According to HSEsol, Sb substituting for S in a sheet of Pt3SSe5 (1 in 4) (remark: doubtful: the k-mesh, or the interpolation on it, may be too coarse) has a valence band maximum below the vacuum level of 5.95 eV. At the HSE03 level, a (100) slab of tetragonal bismuth oxysulfide (Bi2O2S) [I4/mmm] (7.6 Å thick) shows a valence band maximum below the vacuum level of 5.33 eV. At the PBE0@PBE level, a nanosheet of I2SSeTa shows a valence band maximum below the vacuum level of 5.70 eV. At the HSE06 level, a (110) slab of galena (lead(II) sulfide) (18.8 Å thick) shows a valence band maximum below the vacuum level of 4.48 eV. When PbS (Fm-3m) is measured, the ionisation energy is 5 eV (photoemission threshold).